First-principles data

hydroxylated alpha-phase Al2O3 (0001) with 15.3 × 10¹⁴ bridging OH groups per cm², Zr atom (in C9H24N3Zr; bonded to 3 N, and to 3 O of the surface) of the adsorbed product of the step O-H* + Zr(NEtMe)4 → O-Zr(NEtMe)3* + HNEtMe, surface coverage 0.73 nm⁻²
functional: r2SCAN ΔSCF on r2SCAN+rVV10 geometries
remark: its lab check passed, but had no case like this; its calibration, in a metal, may not carry over; the product may have lower forms; less sure for a transition metal in a compound
Zr 3d5/2 core-level binding energy (CLBE, from the surface's pre-adsorption vacuum level, aligned to one measured peak): 184.42 eV